First-principles data

At the DFT (r2SCAN) level, the (100) SnIrTe surface (P2<sub>1</sub>/c) shows a surface energy of 0.94 J/m2.
According to r²SCAN+rVV10, Pb<sub>9</sub>(ClO<sub>4</sub>)<sub>2</sub>F<sub>16</sub> (R-3) has a net magnetic moment μ of 0.00 Bohr magnetons per atom.
At the Boltzmann equation in r²SCAN level, MgCr2S4 (Fd-3m) (remark: without scattering by spins) shows a ratio of κ<sub>L</sub> in the most conductive direction to that in the least conductive at 300 K (Boltzmann transport, r²SCAN) of 1.00, a lattice contribution to the thermal conductivity along the least conducting axis at 300 K, calculated by solving the BTE with the r²SCAN functional of 20.89 W m-1 K-1 and an average κ<sub>L</sub> (r2SCAN, 300 K) of 20.89 W m-1 K-1.
At the DFT (r2SCAN) level, Cs2SnGe3O9 (P63/m) shows a net magnetic moment μ of 0.00 Bohr magnetons per atom.